Computed values

DFT-HSE06 run on CuNiGe4 in No. 166 finished: lowest zone-center optical phonon frequency (negative if imaginary) = 58.97 1/cm
PET-MAD-S 1.6 (machine-learned potential) run on Ba3Ga2O6 in No. 139 finished: second-order elastic constant C44 = 49.73 GPa, isotropic Poisson ratio (VRH) = 0.292, polycrystalline longitudinal elastic wave velocity v_l = 5.207 km/s, transverse wave speed c_T in a polycrystalline solid = 2.822 km/s, elastic Debye temperature θ_D = 376.4 K